| compound | space group | case | functional | remark | result |
|---|---|---|---|---|---|
| Ba3Au4Zn2 intermetallic | C2/m, #12 | - | DFT-r2SCAN | - | elastic constant C46 1.7 GPa |
| lanthanum palladium zinc silicide La3Pd2Zn2Si4 | Immm, #71 | - | DFT-r2SCAN | - | unscreened free-electron (Drude) plasma energy 2.70 eV; lowest of the three principal unscreened plasma energies 2.07 eV; lowest plasmon energy 13.74 eV; αs (opaque sample) 49 %; T_vis of a 10 nm film 24 %; width of the hyperbolic frequency range 0.00 eV |
| Ni6Ga5 intermetallic | C2/m, #12 | - | DFT-r2SCAN | - | D(EF) 0.45 per eV per atom |
| K3Li2CdF9 | P-3m1 | - | DFT-r2SCAN | - | ΔHf -2.52 eV atom⁻¹ |
| fluorite uranium(IV) oxide | - | - | r²SCAN+U | - | mean Bader basin volume V_Bader of U 16.1 Å3; mean Bader basin volume V_Bader of O 12.5 Å3 |
| SrCu3Ga2 intermetallic | Cmcm, #63 | - | DFT-r2SCAN | - | reflectivity for light of wavelength 450 nm 48 %; reflectivity for light of wavelength 550 nm 57 %; reflectivity for light of wavelength 633 nm 66 %; reflectivity for light of wavelength 650 nm 66 % |
| potassium gadolinium beryllium selenide KGdBeSe3 | Cmcm, #63 | - | r²SCAN+rVV10 shifted to the HSE06 gap | - | threshold energy for direct absorption of 1 per micrometer 3.07 eV; theoretical absorption onset energy minus bandgap 0.18 eV; threshold energy for direct absorption of 10 per micrometer 3.43 eV; linear absorption coefficient (direct transitions, 589 nm) 0.00 per μm; ideal solar conversion efficiency of a 0.5 micron thick PV cell without phonon-assisted absorption 3.5 % |
| Rh3PdAl4 intermetallic | P4/mmm, #123 | - | DFT-r2SCAN | metallic, and in good metals electrons carry most of the heat | ratio of bulk to shear moduli (K/G) 2.18; longitudinal elastic wave velocity (vl) 6.35 km s⁻¹; shear wave velocity 3.39 km s⁻¹; average sound velocity 3.78 km s⁻¹; θ_Debye 473 K; minimum lattice thermal conductivity 1.3 W m-1 K-1 |
| Rh5AuAl4 intermetallic | P4/mmm, #123 | - | DFT-r2SCAN | - | shortest Rh–Al distance 2.49 Å; shortest Rh–Au distance 2.84 Å |
| Fe2Pt intermetallic | Fd-3m, #227 | - | DFT-r2SCAN | - | mean Bader basin volume V_Bader of Fe 10.2 Å3; mean Bader basin volume V_Bader of Pt 18.4 Å3 |
| Mg2In2Sn3 intermetallic | Cmmm, #65 | - | DFT-r2SCAN | - | free-carrier plasma frequency 7.55 eV; RMS Fermi velocity 11.2 ×10⁵ m/s; product of electrical resistivity ρ and carrier mean free path λ 10.3 ×10⁻¹⁶ Ω m²; minimum unscreened plasma frequency 6.42 eV; ωp,max 8.33 eV; ρ × λ (best axis) 8.90 ×10⁻¹⁶ Ω m² |
| C16H14N2O2S | P-1, #2 | - | r²SCAN+rVV10 | - | energy offset between the first and second valence bands 0.03 eV |
| C16H19BrFeO3 | P21, #4 | - | r²SCAN + SOC | - | valence-band spin splitting Δv 6 meV; spin-orbit-induced spin splitting in the conduction band 10 meV |
| La3Pd2Sn2 intermetallic | Pbcm, #57 | Sn-119 Moessbauer spectrometry | DFT-r2SCAN | - | mean IS (vs. CaSnO3 or SnO2) 1.74 mm/s |
| PdAu2Zn intermetallic | I4/mmm, #139 | - | DFT-r2SCAN | - | partial DOS of Pd 4d states at EF per eV and Pd atom 0.18; partial DOS of Au 5d states at EF per eV and Au atom 0.076; partial DOS of Zn 3d states at EF per eV and Zn atom 0.006 |
| Sc8C3S4F | R-3m, #166 | - | DFT-r2SCAN | - | free-carrier plasma frequency 3.17 eV; RMS Fermi velocity 4.48 ×10⁵ m/s; product of electrical resistivity ρ and carrier mean free path λ 24.3 ×10⁻¹⁶ Ω m²; minimum unscreened plasma frequency 3.07 eV; ωp,max 3.35 eV; ρ × λ (best axis) 21.2 ×10⁻¹⁶ Ω m² |